DFT results

According to r²SCAN, HfVW2O10 (Cm) has an average distance between each V atom and its closest neighbour of 1.757 Å and an average distance between each Hf atom and its closest neighbour of 2.001 Å.